NaTlO$_2$ (space group R3m, no. 160) | SOGGA | calculated VBM–CBM gap 0.57 eV
Nb$_3$WS$_8$ (space group C2/m, no. 12) | vdW-DF3-opt2 | calculated VBM–CBM gap 0.00 eV
Cs$_4$RbCuO$_2$Te (space group P4/mmm, no. 123), +3.38% shear deformation between [110] and [001] | GW (G0W0@r²SCAN) | calculated VBM–CBM gap 1.71 eV
scheelite-type LaAsO$_4$ | TM | calculated VBM–CBM gap 4.20 eV
AuZn (space group P4/nmm, no. 129), in the AuAl lattice | HSE | calculated VBM–CBM gap 0.00 eV; vs measured: unstrained AuZn (CsCl type, Pm-3m): band gap 0 eV (a metal, no gap)
IrPtGe (space group P$\bar{6}$2m, no. 189) | HSE | calculated VBM–CBM gap 0.00 eV
Cs$_2$TiBr$_5$I (space group I4mm, no. 107), +1% biaxial strain parallel to (110) | LDA | calculated VBM–CBM gap 1.05 eV
ScAl$_5$N$_6$ (space group P$\bar{4}$m2, no. 115), +1.6% biaxial strain parallel to (110) | DD-RSH-CAM | calculated VBM–CBM gap 4.57 eV
Fr2ZnF5 (space group P4/mmm), -1% uniaxial strain along [110] | HSE | calculated VBM–CBM gap 0.00 eV
MgHfO$_3$ (space group R$\bar{3}$, no. 148) | WC | calculated VBM–CBM gap 5.00 eV
Hf3S4Te2 (space group C2/m), +2% biaxial strain in the (100) plane | rVV10 | calculated VBM–CBM gap 0.00 eV
CaAg$_4$Zn$_2$ (space group I4/mmm, no. 139) | HSE | calculated VBM–CBM gap 0.00 eV
TaAl$_2$ (space group P4/nmm, no. 129) | LDA | calculated VBM–CBM gap 0.00 eV
MoPd$_3$Zn$_2$ (space group P4/mmm, no. 123) | HSE | calculated VBM–CBM gap 0.00 eV
RhCu2 (space group Fd-3m) | HSE | calculated VBM–CBM gap 0.00 eV
ordered Si$_{0.1}$Ge$_{0.9}$ (space group I$\bar{4}$m2, no. 119), [110] axis strained uniaxially by +1.6% | HSE | calculated VBM–CBM gap 0.80 eV